DFT (r2SCAN) gives O3RbSb in Fd-3m, #227 a net magnetic moment μ of 0.0 μB/atom.
DFT (r2SCAN) gives TaNS in Pmmn a net magnetic moment μ of 0.0 μB/atom.